Compound	Symmetry	Case	Functional	Remark	Result
ScLa2Y	P4/mmm	-	DFT-HSE06	doubtful: the cell is unstable against strain in DFT	elastic modulus C44 41.44 GPa; VRH Poisson's ratio 0.224; isotropic aggregate VP 3.692 km s⁻¹; polycrystalline transverse sound velocity 2.203 km s⁻¹; Debye characteristic temperature from elastic data 223.8 K
TiW2Al2	P4/mbm	-	MACE-MPA-0 (machine-learned potential)	-	heat of formation -0.01 eV/atom
Rb₃YCl₆	R3̄	on the lattice of Rb3YBr6	DFT (LDA)	-	softest optical mode frequency at q = 0 (negative if unstable) 54.36 cm-1
Pb₅C₄Ge	I4̄m2	+1% biaxial strain in the (001) plane	DFT-r2SCAN	-	cell volume per atom 21.4 A^3/atom
CoPd₃	P4/mmm	-1% biaxial strain in the (001) plane	CHGNet 0.3.0 (machine-learned potential)	without LO-TO splitting	highest phonon wavenumber at q = 0 (without LO–TO splitting) 159 cm-1
CaSc₂Pd₃	P4/mmm	-	SevenNet-l3i5 (machine-learned potential)	-	heat of formation -0.86 eV/atom
KSc2F7	Cmmm	-	DFT-PBEsol	-	softest optical mode frequency at q = 0 (negative if unstable) 79.57 cm-1; average high-frequency dielectric constant 2.430; long-wavelength refractive index n∞ averaged over polarisation directions 1.559
NbPt₃	P6₃/mmc	-	DFT-PBEsol	-	bulk modulus B0 282 GPa
Ba₂CN₂Br₂	C2/m	-	DFT-r2SCAN	-	cell volume per atom 26.8 A^3/atom
Rh3PtGa2	P-3m1	-	vdW-DF2	-	calculated VBM–CBM gap 0.00 eV
Ba₃FeBi₂O₉	P3̄m1	-	PET-OMat-S (machine-learned potential)	-	softest optical mode frequency at q = 0 (negative if unstable) 56.04 cm-1
In₂GaAsBi₂	I4̄m2	on the lattice of In2GaAsSb2	DFT-r2SCAN	without LO-TO splitting	highest phonon wavenumber at q = 0 (without LO–TO splitting) 212 cm-1
Cd₄Hg₂STe₅	P3m1	+1% biaxial strain in the (0001) plane	Stillinger-Weber (force field)	-	cell volume per atom 32.6 A^3/atom
MoAgZn2	P4/mmm	-	mBEEF	-	D(E) averaged from about 0.2 eV below to about 0.2 eV above EF 0.317 states/eV per atom; mean Fermi velocity ⟨vF⟩ 7.437 10⁵ m/s
BaTiAs₂	P6₃/mmc	+2.4% biaxial strain in the (0001) plane	MS2	-	D(E) averaged from about 0.2 eV below to about 0.2 eV above EF 0.258 states/eV per atom
ordered ZrSi₀.₇₅Ge₀.₂₅	Pm	-	DFT-r2SCAN	-	D(E) averaged from about 0.4 eV below to about 0.4 eV above EF 0.290 states/eV per atom; highest zone-center phonon frequency of the computed cell 389.8 cm-1; mixing energy relative to ZrSi and ZrGe in the Pnma structure 4.062 meV atom⁻¹